1. amorphous Zr0.9Ti0.1O2 on GaN: r2SCAN (remark: a learned potential made the glass) ρ (insulator) 5.157 g/cc, relative permittivity of the insulating film at optical frequencies 4.598
2. tetragonal K2PdCl4 (201)/tetragonal AlInAs2 (100) [zincblende (110)] interface: r²SCAN+rVV10 interfacial work of separation 0.36 J/m2, shortest nearest-neighbor distance across the interface 2.29 Å, interfacial dipole energy -1.25 eV
3. tetragonal AgAlSe2 (101)/chalcopyrite MgGeP2 (101) heterostructure, fit 2: HSE06 (remark: this method missed its lab check) valence band offset E_v(film) − E_v(substrate) -0.38 eV, conduction band offset E_c(film) − E_c(substrate) -0.15 eV
4. interface between La (001) and zinc blende-type BAs (110): r²SCAN+rVV10 with HSE06 band edges n-SBH 1.43 eV
5. Pmmn Cu3Sn(100) on I4/mcm W5Si3(101): r²SCAN+rVV10 interfacial work of separation 2.93 J/m2, shortest nearest-neighbor distance across the interface 2.41 Å, contact potential difference V_CPD -0.06 eV
6. Mg on top of CdZnTe2 (001): r²SCAN with HSE06 band edges (remark: this method failed a lab check: a barrier's change between two contacts on one III–V crystal; this method failed a lab check: a barrier's change between two nitrides or other such compounds on Si or Ge) n-SBH 0.27 eV, p-SBH 1.20 eV
7. LaZn4 on ZnO(10-10): r2SCAN interface energy per unit area -0.79 J/m2
8. Rh2Sn on top of ZnO (000-1): r2SCAN interface energy per unit area 1.30 J/m2